DFT results

DFT (r2SCAN) run on RbCo₅In₆ [P6/mmm] finished: density = 7.43 g cm⁻³, energy relative to competing phases = 248 meV/atom, cohesion energy = 3.09 eV atom⁻¹, density of states at the Fermi level = 0.47 per eV per atom
r²SCAN+rVV10 run on Nb₂V₂O₇F₅ [P1] finished: density = 3.89 g cm⁻³, energy relative to competing phases = 37 meV/atom, cohesion energy = 5.93 eV atom⁻¹